* ZrSi2 (Cmcm), Sn on Si's site, the lowest of the inequivalent sites: PBEsol on r2SCAN geometries (remark: not checked against measurements) Sn impurity formation energy, referenced to bulk Sn and bulk Si 0.72 eV
* alpha-Al2O3, Sn substitutional on Al, total spin moment of 0 μB in the +1 charge state and 1 μB in the 0 charge state: HISS (remark: one charge is never the lowest (negative U); such barriers missed their lab check, and real ones can be far lower) non-radiative electron-capture barrier by Marcus theory, starting from charge state +1 0.05 eV
* Pb-doped SiGe (F-43m, 3.7×10²⁰ cm⁻³, 1.56% of Si sites substituted), ordered alloy, neutral dopants in a periodic supercell, undoped r2SCAN lattice parameters, without SOC: TASK on r2SCAN geometries (remark: the same calculation in HSE06 missed its lab check) calculated doping-induced band gap change between the host-like band edges -0.040 eV
* low-density a-InGaZnO4 (5.53 g/cm³) with interstitial H, E_F at the CBM, referenced to ½H2: HSE06 (relaxed in HSE06) (remark: a learned potential made the glass; the activation energy is too high, to judge by measurements) standard deviation over samples of the lowest formation energy plus long-range migration barrier, charge +1 0.08 eV
* bare Si0.5Ge0.5(100), with buckled dimers (p(2×2)), surface Si atom (bonded to 2 Si and Ge, and to O of the adsorbate; 0.7 Å below the adsorbate-free surface's top heavy atom) beside intact adsorbed H2O, coverage 0.82 per nm²: PBEsol ΔSCF on r2SCAN+rVV10 geometries (remark: one random arrangement of the alloy) Si 2p3/2 binding energy (referenced to the vacuum level of the adsorbate-free surface, calibrated to one measured line) 105.06 eV, Si 2p3/2 chemical shift referenced to the substrate's own Si 2p3/2 line 0.77 eV
* bare Mo(110), band of the C-H stretch of CH3 bonded to three Mo (one mode per cell) at the reacting site after the step GaMe3 → GaMe2* + Me*, 1.1 nm² cell: r2SCAN+rVV10 (remark: the product may have lower forms) d_avg of the bonds involved in the stretching mode 1.107 Å, Cartesian force constant of the bonded pair projected onto the bond axis 26.6 eV/Å²
* AlN (P63mc), C on Al's site at the threading mixed (a+c) dislocation, Burgers vector 1/3⟨11-23⟩, line along [0001], glide plane (1-100), lowest core structure found, one defect per 10.0 Å of line: r²SCAN d_NN(C) at the dislocation core, q = +1 1.32 Å, Löwdin atomic charge of C at the dislocation core (defect charge state +1) 0.44 e, lowest-energy site to core center distance (q = +1) 4.8 Å, excess Voronoi cell volume in the defect-free core at its preferred segregation site (charge state +1) 6.3 %
* Ru (P63/mmc), Al-S pair (Al on Ru's site and S on Ru's site), 96-site supercell, 3.63 Å apart, on lattice sites 3.79 Å apart, sharing 2 host neighbours: RPBE on rescaled r2SCAN geometries (remark: the same calculation in r2SCAN missed its lab check on indium's pairs in Cu and Ag; the interaction reaches far, so further shells and periodic images may matter) pair binding energy (positive when binding is favorable) 0.020 eV
* Sc–O bond cleavage in the scandium silicate cluster model Sc(OH)2(H2O)–OSi(OH)3 by HF with H3O⁺ in aqueous solution, with 3 extra waters treated explicitly, 1 mol L⁻¹ preassembled etchant, metal first coordinates the incoming group: ωB97M-V/SMD//B3LYP-D4 (remark: this method missed its lab check; the metal has fewer neighbors than in many solids, so may react far more easily than its film; the metal may hold too few waters; ωB97M-V's barriers on metals are below measured ones; forms with a further bridge, which can be much lower, were left out) electronic part (gas phase) of the Gibbs activation barrier at 25 °C 45.3 kJ/mol, implicit-solvent correction to the activation free energy at 25 °C 14.3 kJ/mol, zero-point component ΔE_ZPE of the Gibbs activation energy at 25 °C -8.4 kJ/mol, ΔH‡_thermal (25 °C, excl. ZPE) -0.6 kJ/mol, contribution of the entropy of activation to ΔG‡ at 25 °C (−TΔS‡) 1.0 kJ/mol
* gas-phase dissociative ionization e⁻ + Fe(dmbd)(CO)3 → Fe(dmbd)(CO)2 + CO⁺ + 2 e⁻, dmbd: 2,3-dimethylbutadiene: B2GP-PLYP-D3(BJ)//ωB97X-D3(BJ) (remark: not checked against measurements; the double hybrid and the other functionals disagree; a ground state's spin is unsure; spin-contaminated) thermochemical reaction threshold ΔE(0 K) 17.63 eV
* α-cristobalite SiO2(101) slab bearing 4.9 single silanols (≡Si-OH) per square nanometer of surface, band of the rock of CH3 bonded to Si (the highest in wavenumber of 3 such; 3 modes per cell) at the reacting site before the step O-SiMe3* + BCl3 → O-BCl2* + SiMe3Cl (earlier: SiMe3(NMe2) binds at O-H and loses NMe2 as HNMe2), in-plane cell area of 1.6 nm²: PBEsol (remark: such values missed their lab check in r2SCAN+rVV10) intensity-weighted average harmonic wavenumber 831 cm-1
* wurtzite CdS (P63mc) with an I-for-S substitution level of 1.39%, 2.8×10²⁰ per cm³, periodic impurity array (q = 0), undoped r2SCAN+rVV10 latt. params., w/o SOC: LAK on r2SCAN geometries (remark: not checked against measurements) doping-induced valence band edge shift (aligned at the host cores) -0.013 eV, retained spectral weight at the valence band maximum (VBM) 98 %, I contribution to the valence band maximum 0.3 %, change in CBM energy due to doping, with the host atom cores as reference -0.008 eV, unfolded spectral weight of the conduction band minimum 99 %, I contribution to the conduction band minimum 0.4 %
* gaseous SbCl3(py), name: trichloro(pyridine)antimony: binary-encounter-Bethe (BEB) theory on G0W0 levels//ωB97X-D3(BJ) (remark: not checked against measurements) total electron-impact ionization cross section Q_ion(70 eV) 28.4 Å², total electron-impact ionization cross section Q_ion(100 eV) 27.1 Å², total electron-impact ionization cross section Q_ion(200 eV) 20.9 Å², total electron-impact ionization cross section Q_ion(500 eV) 12.0 Å², total electron-impact ionization cross section Q_ion(1000 eV) 7.21 Å²
* hydroxylated monoclinic HfO2(-111), with 2.3 terminal OH and 2.3 bridging OH per nm², band of the bend of OH bonded to two Hf (the lower in wavenumber of 2 such; one mode per cell) at the reacting site before the step O-H* + Ru(EtCp)(dmpd) → O-Ru(EtCp)* + Hdmpd (dmpd = 2,4-dimethylpentadienyl), 1.3 nm² cell: rev-vdW-DF2 (remark: not checked against measurements) IR intensity per cell with the field normal to the surface 29 km/mol
* gold adatom on a single layer of WSi2N4 in vacuum, with no substrate: r2SCAN+rVV10 (remark: not checked against measurements) binding energy of the free neutral atom to the sheet (positive if bound) 0.60 eV
* a 6-atom Nb cluster on bare GaN(10-10), lowest flat-lying form: r2SCAN+rVV10 (remark: the program warned about an electronic state; the flat form isn't level) shortest Nb-Nb internuclear distance in the cluster 2.32 Å, minimum distance to surface N atoms 1.92 Å, Bader charge transfer from the cluster to the support (positive when the cluster loses electrons) 2.70 e, m_s of the cluster (Hirshfeld, net) 1.9 μ_B, adhesion energy of the cluster to the support, without cluster relaxation energy (positive = attractive) 15.11 eV
* rocksalt MgO, Sn in an interstitial position, ground-state configuration along the migration path: HSE06 (remark: not checked against measurements) lowest principal value of the defect elastic dipole, q = +2, Fermi energy at the valence-band maximum (expansion positive) 37.3 eV, middle eigenvalue of the elastic dipole tensor, charge state +2, E_F at the valence band maximum (positive for lattice expansion) 37.3 eV, P_max(q = +2, E_F = E_VBM), largest eigenvalue of the elastic dipole tensor (positive = expansion) 46.0 eV
* bixbyite In2O3 (Ia-3), Mn on In's site, C2-symmetric In site, charge +1, 3 unpaired electrons, no free-carrier scattering, 1e20 defects/cm³: PBEsol (partly with r2SCAN force constants) + T-matrix and Boltzmann transport (remark: the same calculation in r2SCAN missed its lab check on dopants that give free carriers; the defect's scattering is probably a little low; leaves out scattering by the defect's spin or reorientation) lattice thermal conductivity κ_L at 200 K 19.4 W m-1 K-1, lattice thermal conductivity κ_L at 400 K 8.70 W m-1 K-1, lattice thermal conductivity κ_L at 600 K 5.86 W m-1 K-1
* Pd migration along the coincidence-lattice interface of Cu(111) with Si-terminated 3C-SiC(111), periodic interface cell with 13:9 surface cells, 13.9° between the lattices, SiC strain -1.4% × -1.4%: PBEsol (remark: the same calculation in r2SCAN missed its lab check; an idealized interface) segregation energy referenced to the solute's lowest-energy site in bulk Cu (negative values favor segregation) -0.26 eV
* gas-phase electron-impact dissociative ionization e + LaCl3(CO) → LaCl2(CO)⁺ + Cl + 2e: B2GP-PLYP-D3(BJ)//ωB97X-D3(BJ) (remark: not checked against measurements) thermochemical reaction threshold ΔE(0 K) 11.15 eV
* monoclinic ZrO2 (P21/c, no. 14), Se substitutional on O, at the O site with 4 Zr neighbors (average distance 2.21 Å), spin moment 1 μB in the +5 charge state and 0 μB in the +4 charge state: HISS (remark: it has rearranged away from the named sites; one charge is never the lowest (negative U); an unsure charge correction; the host also self-traps holes; such values missed their lab check) vertical photoionization energy for hole emission from charge state +5 1.68 eV
* amorphous In-Ga-Zn oxide (In:Ga:Zn = 1:3:6), In atom (bonded to 6 O at 2.07 to 2.36 Å), defect-free, quenched sample 7: r2SCAN with semicore states (remark: such values missed their lab check, which had only other elements; a learned potential made the glass; the sign means little, as η is near 1) ¹¹⁵In quadrupole coupling C_Q (eQV_zz/h) 247 MHz
* gaseous RuCl2(CO), name: carbonyldichlororuthenium: binary-encounter-Bethe (BEB) theory on G0W0 levels//ωB97X-D3(BJ) (remark: not checked against measurements) total electron-impact ionization cross section Q_ion(70 eV) 15.2 Å², total electron-impact ionization cross section Q_ion(100 eV) 14.9 Å², total electron-impact ionization cross section Q_ion(200 eV) 12.0 Å², total electron-impact ionization cross section Q_ion(500 eV) 7.11 Å², total electron-impact ionization cross section Q_ion(1000 eV) 4.33 Å²
* amorphous Ga-Zn oxide (Ga:Zn = 1:2), Ga atom (bonded to 5 O; 3.47 Å from the defect) at an O vacancy (charge 0; the missing O was bonded to 1 Ga and 2 Zn; nearest metals Ga at 1.5 Å, Zn at 1.5 Å, Zn at 2.1 Å, Ga at 3.2 Å and Zn at 3.4 Å): r²SCAN (remark: such values missed their lab check; a learned potential made the glass) ⁷¹Ga quadrupole coupling constant (C_Q) 26.1 MHz, quadrupole asymmetry parameter η 0.87
* reaction Co(tmeda)Cl2(g) + 5/2 Al(CH3)2Cl(g) → CoAl(s) + 3/2 AlCl3(g) + 9/2 C2H2(g) + 2 HCN(g) + 10 H2(g), tmeda: tetramethylethylenediamine: optB88-vdW//rev-vdW-DF2 (remark: this method missed its lab check, putting depositions too far uphill) reaction energy from total electronic energies 15.33 eV, Δ_rG at 200 °C, p_i = 1 bar for every gas 3.93 eV, Δ_rG at 300 °C, p_i = 1 bar for every gas 2.06 eV, Δ_rG at 400 °C, p_i = 1 bar for every gas 0.17 eV
* elementary step cyclo[CCCH2CH2CCH(O)CH2CH2]* → cyclo[CCCH2CH2CH(O)CCH2CH]* + H* on the Ir(100) surface: harmonic transition-state theory on r2SCAN+rVV10//rev-vdW-DF2 (remark: the same calculation in rev-vdW-DF2 missed its lab check on barriers) base-10 logarithm of the forward reaction rate constant in s⁻¹ at 200 °C 7.9, base-10 logarithm of the forward reaction rate constant in s⁻¹ at 300 °C 8.8, base-10 logarithm of the forward reaction rate constant in s⁻¹ at 400 °C 9.5, common logarithm of the rate constant of the back reaction in s⁻¹ per site, at 300 °C and unit coverages 4.7
* freestanding Hf0.5Zr0.5O2 membrane with (-111) faces and 6 cation layers, derived from the monoclinic P21/c polymorph, alternate Hf and Zr planes, no passivation, 2 Lu for Hf and 1 V_O per 44 Å² of cell area, dopants in the innermost layers: r2SCAN+rVV10 (remark: not checked against measurements) effective coordination number averaged over Lu sites 6.35, average Lu bond length 2.206 Å, mean Bader charge q_B of lutetium 2.12 e, d_min(Lu–Lu) 4.03 Å, minimum distance between Lu and the oxygen vacancy 2.22 Å, mean change of the bond vectors well away from the dopants 0.07 Å
* cubic Sc2O3 (Ia-3), Rh on Sc's site, on the 8a site with 6 O neighbours at a mean 2.12 Å: HSE06 zero-phonon line for hole capture in charge state -1 4.05 eV, relaxation energy for hole capture in charge state -1 1.59 eV, average vibrational quantum for hole capture by a center of charge -1 56 meV, lower-bound Huang-Rhys factor for capture of a hole by the defect with charge -1 28.2, ΔE_b (classical, nonradiative hole capture, q = -1) 0.95 eV, emission peak energy for radiative hole capture in charge state -1 2.46 eV
* ZrC (Fm-3m, no. 225), Sb in an interstitial position: PBEsol on r2SCAN geometries (remark: not checked against measurements; it pushes an atom of C off its site) solution energy of Sb relative to bulk Sb 8.24 eV
* polar orthorhombic HfO2 (space group Pca2_1) with 12.5% of the cations replaced by V and 6.25% of the anions replaced by N, no applied stress, random alloy modelled by one Hf28V4O60N4 SQS, single-domain, axis convention: 1 the longest axis, 3 parallel to P on the fluorite-referenced branch: HSE06 (remark: not checked against measurements) elastic stiffness coefficient c11 (Voigt notation) 197 GPa, elastic stiffness coefficient c22 (Voigt notation) 380 GPa, elastic stiffness coefficient c33 (Voigt notation) 342 GPa, elastic stiffness coefficient c23 (Voigt notation) 129 GPa, elastic stiffness coefficient c13 (Voigt notation) 33 GPa, elastic stiffness coefficient c12 (Voigt notation) 106 GPa
* an O vacancy near the interface of Al2SiO5 on GaN(0001), 4.8 Å into the amorphous Al2SiO5 from interface 2, the N face, (000-1), of GaN against Al2SiO5, at a site bonded to 3 Al: HSE06 (remark: one site in one model; one charge is only metastable; the glass itself may hold the carrier; includes a wider rearrangement of the stack; not converged with the cell's size; a lower structure may be missing; this method missed its lab check) +2/0 trap level above the GaN valence band edge 4.06 eV, energy from the +2/0 defect transition level up to the GaN CBM -0.85 eV, defect level (+2/0) above E_V of a-Al2SiO5 4.93 eV, (+2/0) charge transition level below the CBM of amorphous Al2SiO5 0.78 eV
* one Pd atom adsorbed on Si(111) with each topmost Si atom capped by a single F: HSE06//r2SCAN+rVV10 (remark: the same calculation in r2SCAN+rVV10 missed its lab check on barriers; the adatom is metastable, as it's lower once it enters or rearranges the surface; it lies within the top layers, so is no ordinary adatom; the saddle lies beneath the surface; an idealized termination) lowest hopping diffusion barrier 0.287 eV